Calculated properties

According to r2SCAN, Sc$_6$Mg$_2$N in Fm-3m has a work of adhesion to GaN(10−10) (r2SCAN) of 2.83 J/m^2, a r2SCAN interfacial energy with GaN(10−10) of 0.5 J/m^2 and a r2SCAN wetting ratio W$_a$/W$_c$ on GaN(10−10) substrates of 0.96.